Simulation summary

We ran G0W0@ωB97X-D3(BJ)//ωB97X-D3(BJ) on gaseous (COF)2 (name: oxalyl fluoride) and found that its binding energy of occupied level 1 (counted from the highest, with levels of like energy grouped) is 12.7 eV, its binding energy of occupied level 2 (counted from the highest, with levels of like energy grouped) is 14.5 eV, its binding energy of occupied level 3 (counted from the highest, with levels of like energy grouped) is 15.0 eV, its binding energy of occupied level 4 (counted from the highest, with levels of like energy grouped) is 15.3 eV, its binding energy of occupied level 5 (counted from the highest, with levels of like energy grouped) is 15.8 eV and its binding energy of occupied level 6 (counted from the highest, with levels of like energy grouped) is 17.3 eV.
When wurtzite AlN doped with O (6.25% of anion sites), charge-compensated by cation vacancies (2.08% of cation sites) ((0001) film at +2% biaxial strain, Al47N45O3 cell, uniform polarization reversal through the layered hexagonal structure) is calculated with LDA, the spontaneous polarization (half the charge switched along c) is 121.5 μC/cm².
When the C_O–Mg_Hf pair in ordered Hf0.5Zr0.5O2 in Pc (polar orthorhombic phase, Hf and Zr in alternate (001) planes, charge -2, on the O site with 2 Hf at 2.04 to 2.14 Å and 1 Zr at 2.17 Å, atom: C with 1 O at 1.53 Å, 2 Zr at 2.13 to 2.47 Å, 1 Hf at 2.18 Å and 1 Mg at 2.21 Å, part of the defect) is calculated with r²SCAN ΔSCF (remark: such values missed their lab check), the core-level C 1s binding-energy shift (relative to C on O's site at charge -2) is 2.17 eV, the initial-state part of the C 1s shift (relative to C on O's site at charge -2) is 2.01 eV and the final-state (screening) part of the C 1s shift (relative to C on O's site at charge -2) is 0.16 eV.
We ran PBE0-D3(BJ) on r²SCAN+rVV10 geometries on one Kr atom in amorphous GeSe2 (at one cell's bottleneck, centred 2.32 Å from the nearest atom of the undisturbed glass, closest contact Kr to Se 3.37 Å) (remark: not checked against measurements; a learned potential made the glass) and found that its barrier to permeation (highest point of the easiest path through the glass, relative to the free gas) is 0.72 eV and its barrier to diffusion (highest point of the easiest path through the glass, relative to the lowest site) is 1.02 eV.
We ran r²SCAN+rVV10 on antipolar orthorhombic (Pbca) HfO2 with uncompensated vacancies on 3.12% of the O sites (clamped to the polar phase's (001) plane at +2% biaxial strain, in its own lowest orientation, Hf32O62 cell) (remark: not checked against measurements) and found that its energy relative to the polar Pca21 film is -23.5 meV per formula unit.
We ran r²SCAN on r²SCAN+rVV10 geometries on 2H-MoTe2 (P63/mmc) with a substitutional Hf_Mo density of 5.4×10²⁰ cm⁻³ (4.17% of the Mo sublattice) (bulk layered crystal, periodic neutral dopants, undoped r2SCAN+rVV10 lattice, site symmetry mm2, no SOC) (remark: not checked against measurements; another form is close in energy, and other methods may prefer it; its carriers are neither clearly free nor bound; the valence band edge is ill-defined) and found that its theoretical mean energy of the majority-spin impurity band in the gap (above the valence band edge) is 0.79 eV, its theoretical bottom of the majority-spin impurity band in the gap (above the valence band edge) is 0.62 eV, its theoretical top of the majority-spin impurity band in the gap (above the valence band edge) is 0.89 eV, its filling of the majority-spin impurity band in the gap is 0.0 %, its share on Hf of the majority-spin impurity band in the gap is 1 % and its share on Hf's neighbors of the majority-spin impurity band in the gap is 5 %.
We ran rev-vdW-DF2 on AlH3(N(CH3)3) adsorbed on Al/Ni-terminated NiAl(110) precovered with 2.4 dmap per nm² (1.64 nm² cell, dmap: 1-dimethylamino-2-propoxide) (remark: the layer has a lower arrangement that the search missed) and found that its longest Al-H bond length within the adsorbate is 1.86 Å.
When (Na, Ta) co-substituted perovskite CaTiO3 (2 Na on Ca sites and 2 Ta on Ti sites per 8 formula units) (single SQS realization, relaxed to zero stress then held at constant strain, P1 symmetry, a ≤ b ≤ c in the pseudocubic frame, monodomain state at 0 K) is calculated with PBEsol (remark: the same calculation in r2SCAN+rVV10 missed its lab check; the perovskite cell's tilts and polarity may come from its cation order; the cell is polar, so this may be a frozen ferroelectric's response; r2SCAN+rVV10 overestimates undoped CaTiO3's permittivity), the permittivity between fields of ±1 MV/cm (along a) is 128, the polarization induced by 1 MV/cm (along a, in the stiffer sense) is 10.95 μC/cm², the energy density stored at 1 MV/cm (along a, in the stiffer sense) is 4.50 J/cm³, the polarization induced by 1 MV/cm (along a, in the softer sense) is 11.48 μC/cm² and the energy density stored at 1 MV/cm (along a, in the softer sense) is 4.52 J/cm³.
We ran PBEsol on HSE06 geometries on the Sc_Ga–V_Ga pair in GaN (charge 0, spin 3/2, about Cs symmetry, nucleus: Ga with 4 N at 1.92 to 1.95 Å, 1.92 Å from the atom with the most spin, mean of 2 alike) (remark: the isotropic part lacks core polarization) and found that its isotropic ⁶⁹Ga hyperfine coupling a is -28.9 MHz and its axial ⁶⁹Ga hyperfine coupling b (A∥ = a + 2b) is -0.60 MHz.
We ran r²SCAN+rVV10 on a Ru atom (in a molecule with no bond to the surface; bonded to 7 C) of intact adsorbed tricarbonyl(2,3-dimethylbutadiene)ruthenium on a-Al2O3 functionalized with OH at 7.2 groups/nm² (0.90 nm⁻² coverage) (remark: one small patch, and a learned potential made the glass; the surface is metastable, as it has a lower form) and found that its shortest bond length Ru-C is 1.90 Å, its longest bond length Ru-C is 2.24 Å and its height above the adsorbate-free surface's top heavy atom is 1.7 Å.
We ran LAK on r²SCAN geometries on an O atom (neighbours Ga at 1.84 Å (which has 3 O), Ga at 1.88 Å (4 O), Ga at 1.93 Å (5 O); 2.86 Å from the defect) at an O vacancy holding one H (charge 0; as H on metal; the missing O was bonded to 2 Ga and 1 Zn; nearest metals Ga at 1.8 Å, Zn at 2.0 Å, Ga at 2.4 Å, Ga at 2.6 Å and Zn at 3.2 Å) in Ga-Zn-O in the amorphous phase (Ga:Zn at. ratio 2:1) (remark: not checked against measurements; a learned potential made the glass; it may ionize in a larger cell; this form is never the stable one in HSE06) and found that its isotropic ¹⁷O hyperfine coupling is -44.7 MHz, its principal ¹⁷O hyperfine value (smallest in size) is -35.3 MHz, its principal ¹⁷O hyperfine value (middle in size) is -35.6 MHz and its principal ¹⁷O hyperfine value (largest in size) is -63.2 MHz.
When a vacancy of O next to interstitial H in hexagonal La2O3 in P-3m1 (charge -3, spin 1, on the O site with 4 La at a mean 2.39 Å, about C3v symmetry, nucleus: H with 4 La at 2.28 to 2.38 Å, part of the defect, 2.28 Å from the atom with the most spin) is calculated with HSE06 (remark: not fully relaxed), the isotropic ¹H hyperfine coupling a is -2.73 MHz, the axial ¹H hyperfine coupling b (A∥ = a + 2b) is -0.50 MHz, the net spin on the atom (in its Voronoi cell) is 0.043 electrons and the net s spin on the atom (in its PAW sphere) is -0.001 electrons.
When an O vacancy with added H and Cl near the interface of Si4O5N2 on Si(001) (a-Si4O5N2 side of interface 1, d = 0.3 Å) is calculated with HSE06 (remark: one site in one model; its depth differs with its charge), the net spin moment (charge state 0) is 0.00 μB.
We ran rev-vdW-DF2 on Nb5 cluster adsorbed on clean GaAs(110) (most stable configuration found, no reaction with the surface) (remark: the same calculation in r2SCAN+rVV10 missed its lab check; an atom lies within the surface; rests on an intact structure that is metastable against reacting with the surface) and found that its binding energy per atom against isolated adatoms (positive if bound) is 1.10 eV and its energy per atom relative to the bulk metal is 1.30 eV.
When a Ga atom (bonded to 6 O; 3.94 Å from the defect) at interstitial H (charge -1; as a hydroxyl; nearest metals Zn at 2.2 Å, Ga at 2.6 Å, Ga at 2.7 Å, Ga at 2.8 Å and Ga at 2.9 Å) in Ga-Zn-O in the amorphous phase (Ga:Zn at. ratio 5:1) is calculated with LAK on r²SCAN geometries (remark: such values missed their lab check; a learned potential made the glass; metals trap two of the electrons; includes a lasting rearrangement of the glass), the quadrupole coupling C_Q of ⁷¹Ga is 21.5 MHz.
When N on Si's site with added H near the interface of nitrided SiO2 on 4H-SiC(11-20) (Δz = 2.3 Å into 4H-SiC from interface 1) is calculated with HISS (remark: one site in one model; one charge is only metastable; the passivant doesn't stay bonded at the defect; includes a wider rearrangement of the stack; the same calculation in HSE06 missed its lab check), the transition level above valence band of 4H-SiC (0/-1) is 6.47 eV and the transition level above valence band of 4H-SiC (0/-2) is 4.85 eV.
When O diffusion toward the bulk at the Si-terminated IrSi(011) surface (cell axes with b < a < c, weakest-bound atom of 5.1 O/nm² adsorbed (4 per cell), the other adatoms kept on the surface, from the most stable surface site into the most stable site within the top 2.15 Å) is calculated with BEEF-vdW on rescaled rev-vdW-DF2 geometries (remark: not checked against measurements; the layer reconstructs the surface, and other reconstructions may be lower; metastable, as a structure with a displaced host atom lies lower; a whole plane shifted sideways, so it may depend on the slab's size; the saddle leads to a state with another adatom moved), the overall barrier (without zero-point energy) is 1.27 eV.
We ran r²SCAN on r²SCAN+rVV10 geometries on an O atom (bonded to H and C, and to Zr of the surface; donating an H bond to O) of intact adsorbed EtCOOH on clean m-ZrO2(-111) (0.75 nm⁻² coverage) (remark: at best metastable, as a reacted form is lower; a bond of the surface opens) and found that its Bader charge of O (ground state) is -1.22 e, its Bader charge of O (with the core hole, counting its charge) is -0.79 e and its adsorbate's gain of Bader electrons with the core hole (which overstates the charge transfer) is 0.30.
When the H-transfer step from adsorbed CH3CHI to the Cu(111) surface, CH3CHI* → CH2CHI* + H* is calculated with harmonic transition-state theory on r²SCAN+rVV10//rev-vdW-DF2 (remark: the same calculation in rev-vdW-DF2 missed its lab check on barriers; only an estimate, as no saddle converged; further bonds break past the saddle), the log10 of the forward rate constant in s⁻¹ (200 °C) is -0.1, the log10 of the forward rate constant in s⁻¹ (300 °C) is 2.1, the log10 of the forward rate constant in s⁻¹ (400 °C) is 3.7 and the log10 of the backward rate constant in s⁻¹ (300 °C, per site at unit coverages) is 6.5.
When Zr-substituted PtSi(011) (Si-terminated, one Si → Zr, site depth 5.1 Å) (c > a > b cell setting) is calculated with r²SCAN+rVV10 on rescaled rev-vdW-DF2 geometries (remark: the same calculation in rev-vdW-DF2 missed its lab check on pure metals), the substitution energy (Zr taken from solid Zr, Si returned to solid Si) is 0.28 eV.
When the thermal ALD cycle Rh(CH2CHCH2)(CO)2 / purge / O2 / purge for Rh on Rh(111) (doses: 10 Pa for 2 s then 100 Pa for 10 s, with 5 s purges) is calculated with a mean-field microkinetic model on rev-vdW-DF2 (worse than guessing on published processes) (remark: this model missed its lab check; depends on steps whose barriers are unknown; the model has no sink for the precursor's carbon, so any that stays limits growth; no sign that the precursor is stable; rests on which adsorbates are assumed to crowd each other; the precursor may go on decomposing, so the real window may end far lower; the film may be impure), the highest temperature of the ALD window (scanned from 50 to 400 °C) is 225 °C.
When migration of the Ti interstitial in ZrC in Fm-3m is calculated with r2SCAN, the Bader charge of Ti (at the transition state) is 1.17 e, the magnetic moment of Ti (at the transition state) is 0.45 μB, the relaxation volume (at the transition state) is 22.0 Å³, the shortest Ti-C distance (at the transition state) is 1.94 Å and the shortest Ti-Zr distance (at the transition state) is 2.24 Å.
We ran DD-r²SCAN on Cd_Sn in rutile SnO2 (most stable configuration of each charge state) (remark: not checked against measurements) and found that its relaxation volume (charge 0) is 3.6 Å³.
When an isolated slab with 8 metal-atom layers built from bulk ferroelectric Pca21 HfO2 in the (011) orientation (polar c axis, 1 NH substituting for O per face in a 37 Å² surface cell) is calculated with r²SCAN+rVV10 (remark: not checked against measurements; includes the effect of the field from its faces' net charge; the bare film is only metastable; it may have no barrier to the lower form; only metastable), the energy change from the bare film (per O replaced by NH, taking up NH3 and giving off H2O, negative if favorable) is 1.051 eV.